According to HSE12s, a (100)-oriented surface of tetragonal calcium ruthenium cobalt arsenide (CaRuCoAs2) (I-4m2, #119) (5.9 Å slab) has a calculated band-gap energy of 0.0 eV.